DFT results

Task: estimate the rev-vdW-DF2 result for a bilayer of GaSe-type GaInSe2 (Se-Ga-In-Se from the bottom) on ZrSe2 in AbC BaaB stacking (sites lettered from the bottom, anions in capitals, strained to a common lattice) (remark: not checked against measurements; sensitive to the choice of valence shells).
Answer: energy relative to AbC AccA stacking 14.94 meV per unit cell and d_int (distance between the layers' facing atomic planes) 3.153 Å

Task: estimate the optB86b-vdW result for a bilayer of GaSe-type Ga2SeTe (Te-Ga-Ga-Se from the bottom) on SnSe2 in AbC CbbC stacking (sites labeled bottom to top, uppercase for anions and lowercase for cations, strained to the same lattice parameter) (remark: not checked against measurements; rough, as the gap is nearly or fully closed; sensitive to the choice of valence shells).
Answer: energy relative to AbC AccA stacking 97.14 meV per unit cell and d_int (distance between the layers' facing atomic planes) 3.938 Å

Q: What does HSE06-D3(BJ) on r²SCAN+rVV10 geometries give for an antiparallel bilayer of GaSe-type AlSe on SnS2 in AbC CbbC stacking (sites labeled bottom to top, uppercase for anions and lowercase for cations, strained to the same lattice parameter) (remark: not checked against measurements; sensitive to the layer spacing, which this method didn't relax)?
A: The energy relative to AbC AccA stacking is 103.26 meV per unit cell.

Task: estimate the r²SCAN+rVV10 result for a bilayer of GaSe-type GaInS2 (S-Ga-In-S from the bottom) on SnS2 in AbC BaaB stacking (sites labeled bottom to top, uppercase for anions and lowercase for cations, strained to the same lattice parameter) (remark: not checked against measurements).
Answer: energy relative to AbC AccA stacking 3.00 meV per unit cell, d_int (distance between the layers' facing atomic planes) 3.101 Å, potential step ΔV (upper minus lower vacuum) -430.6 mV, wavenumber of the rigid-layer shear mode 16.7 1/cm, rigid-layer LBM frequency 29.4 1/cm and 2D electron density lost by the bottom layer to the top layer -0.34 ×10¹² cm⁻²